Calculated properties

PBEsol ΔSCF on r2SCAN+rVV10 geometries predicts that a surface Mo atom (bonded to 10 Mo, and to Cl of the adsorbate; 0.1 Å above the adsorbate-free surface's top heavy atom; one of 5 alike) beside the adsorbed product of the step TaCl5 → TaCl4* + Cl* on clean Mo(110) (0.89 nm⁻² coverage) (remark: its lab check passed, but had no case like this; the product may have lower forms) has a core-level Mo 3d5/2 binding energy (from the Fermi level, calibrated to one measured line) of 227.71 eV and a core-level Mo 3d5/2 binding-energy shift (relative to the substrate's own line) of -0.18 eV.